First-principles data

With PBEsol interface line-up with HSE06 oxide band edges, we obtain for TiN on 2.9 nm HfO2 and 0.4 nm SiO2, cap plane with 1 Al and 1 Y, contact plane with 1 Pt and 1 Ru a Φ<sub>m</sub>,eff of 4.72 eV.

Calculations on TiC on 3 nm HfO2 and 0.7 nm SiO2, oxygen plane with 3 vacant, contact plane with 4 vacant, second plane with 2 O with PBEsol interface line-up with HSE06 oxide band edges yield a Φ<sub>m</sub>,eff of 4.71 eV.